monoclinic Ge1 N2 O1 Si1 [Cc] was studied in DFT-r2SCAN, where its computed band gap equals 4.3 eV.